| Compound | Symmetry | System | Functional | Remark | Surface energy [J m⁻²] |
|---|---|---|---|---|---|
| Sc2Cu2Sn | P4/mbm | (100) surface, 10.6 Å film | HSE06 hybrid DFT | doubtful: it includes the strain energy of another functional's geometry | 1.47 |
| (010)-oriented scandium aluminate surface | P2_1/m, no. 11 | d_slab = 8.1 Å | GGA-PBEsol | - | 1.58 |
| (010)-oriented CoNiCu4 surface | Cm, no. 8 | d_slab = 7.4 Å | MACE-MPA-0 (machine-learned potential) | - | 1.70 |
| NaLiTe | P4/nmm | (100) surface, 9.0 Å film | PET-OMAD-S (machine-learned potential) | - | 0.41 |
| (101)-oriented Pt5Zn4Ga surface | P4/mmm, no. 123 | d_slab = 5.6 Å | vdW-DF2 | doubtful: it includes the strain energy of another functional's geometry | 0.70 |
| (110)-oriented PdAuIn2 surface | P4/mmm, no. 123 | d_slab = 9.4 Å | HSE06 hybrid DFT | doubtful: it includes the strain energy of another functional's geometry | 0.60 |
| (101)-oriented Rh2PdSi2 surface | P4/mbm, no. 127 | d_slab = 10.3 Å | r2SCAN meta-GGA | - | 1.90 |
| (10-10)-oriented BaLa2Co surface | P-3m1, no. 164 | d_slab = 10.5 Å | MACE-MPA-0 (machine-learned potential) | - | 0.45 |
| (100)-oriented Gd2S3-type scandium oxide surface | - | d_slab = 11.2 Å | DFT-LDA | doubtful: it includes the strain energy of another functional's geometry | 1.16 |
| (110)-oriented cesium calcium bromide surface | Cmcm, no. 63 | d_slab = 12.4 Å | DFT-LDA | doubtful: it includes the strain energy of another functional's geometry | 0.31 |
| (100)-oriented Mo8Cr surface | I4/mmm, no. 139 | d_slab = 9.3 Å | HSE06 hybrid DFT | doubtful: it includes the strain energy of another functional's geometry | 3.51 |
| CuZn2P2O8 | P-1 | (001) surface, 12.3 Å film | BEEF-vdW | doubtful: it includes the strain energy of another functional's geometry | 0.32 |
| (100)-oriented CaTiN2 surface | Pmmn, no. 59 | d_slab = 9.0 Å | GGA-PBEsol | - | 1.33 |
| (100)-oriented BaAu3Ge surface | I4mm, no. 107 | d_slab = 9.5 Å | AM05 | doubtful: it includes the strain energy of another functional's geometry | 0.92 |
| (100)-oriented TaAlB surface | Cmcm, no. 63 | d_slab = 4.9 Å | HSE06 hybrid DFT | doubtful: it includes the strain energy of another functional's geometry | 3.03 |
| (110)-oriented Pb5SSe4 surface | I4/m, no. 87 | d_slab = 13.6 Å | LDA (VWN) | doubtful: it includes the strain energy of another functional's geometry | 0.41 |